Simulation summary

According to r2SCAN+D3(BJ)-ATM, GeMo2NbSiZr in Pm ((1,1) superlattice) has an average volume per atom of 16.3 Å^3/atom.